1. LaNdB8C4 (I4/mmm): DFT (LDA) (remark: not the ground state) heat of formation -0.01 eV atom⁻¹
2. WC-type niobium nitride (P-6m2), (11-20) face, 8.8 Å thick film: DFT-PBE (remark: doubtful: it includes the strain energy of another functional's geometry) surface energy 2.89 J m⁻²